Simulation summary

Compound, Space group, System, Method, Remark, Result, expt.
In4PAsSb2, P3m1, "(11-20) surface, 11.0 Å film", HISS+SOC, doubtful: it includes the strain energy of another functional's geometry, γ_surf 0.41 J/m², -
MgCN2(10-10), R-3m, 6.6 Å thick, DFT-r2SCAN, -, work function 4.71 eV, -
ZrZn2Sb, I-4m2, "(100) surface, 6.0 Å film", DFT-PBEsol, -, density of states within about 0.2 eV of the Fermi energy 0.601 states/eV per atom, -
MgPdF4, Cmmm, "(010) surface, 13.3 Å film", DFT-r2SCAN, -, mean nearest-neighbour distance 1.985 Å; slab thickness d between the centres of the outermost atoms 12.22 Å; shortest nearest-neighbor distance 1.925 Å, -
GaAlSb2 (gallium aluminum antimonide), I-42d, "titanium dopant on an aluminum site (Ti_Al), substitution level 1/10", DFT-r2SCAN, -, total magnetic moment per cell 1 μ_B; largest atomic spin magnetic moment 0.940 μ_B, -
FePt3Ni4, Immm, "(010) surface, 7.5 Å film", DFT-HSE06, -, theoretical band gap 0.00 eV, -
Rh2O3(II)-type Al2O3, -, "tellurium dopant on an aluminum site (Te_Al), 6.25% Te doping", DFT-PBEsol, -, theoretical largest gap near E_F 2.476 eV; theoretical highest occupied to lowest unoccupied eigenvalue gap 0.491 eV, "undoped Al2O3 (corundum, R-3c): band gap 9.1 eV (300 K, normal-incidence specular reflectance)"
Ru4GeSi3, P4/mmm, -, DFT-HSE06, doubtful: it includes the strain energy of another functional's geometry, formation energy -0.72 eV atom⁻¹, -
2H-TaSe2, P6_3/mmc, "antimony dopant on a tantalum site (Sb_Ta), substitution level 1/8", DFT-r2SCAN, "doubtful: the cells may differ in a second way, such as a distortion that only some of them made, so their differences needn't come from the stated change", density of states within about 0.4 eV of the Fermi energy 0.512 states/eV per atom, -
Ge3Si, P3m1, "phosphorus dopant on a silicon site (P_Si) (site 1 of 4), substitution level 1/12", DFT-PBEsol, doubtful, total magnetic moment per cell 0.251 μ_B; largest atomic spin magnetic moment 0.021 μ_B, -
CsCl-type CoSi, -, -, TM, -, density of states within about 0.4 eV of the Fermi energy 0.589 states/eV per atom; spin polarization P close to the Fermi level -57.57 %; largest atomic spin magnetic moment 0.744 μ_B, -
Co-Ni-Cu compound CoNi3Cu2, P4mm, "(110) facet, 3.5 Å thick", DFT-HSE06, "doubtful: the cells may be in different spin or electronic states, so their differences needn't come from the stated change", largest atomic spin magnetic moment 2.339 μ_B, -
La3PAs2, Immm, -, SevenNet-l3i5 (machine-learned potential), -, average volume per atom 29.0 A^3/atom, -
FrAlPo2, C2/c, "(100) surface, 11.2 Å film", DFT-r2SCAN, -, γ_surf 0.17 J/m², -
Mg3Ru, I4/mmm, "(100) surface, 4.1 Å film", DFT-HSE06, -, density of states within about 0.2 eV of the Fermi energy 0.546 states/eV per atom, -
Ba-Pd-Zn-Ga compound Ba2PdZn3Ga4, P-4m2, "neutral antisite gallium on the zinc sublattice (Ga_Zn) (4-fold site), 30-atom simulation cell, with respect to the elemental phases", DFT-r2SCAN, -, formation energy E_f -0.36 eV, -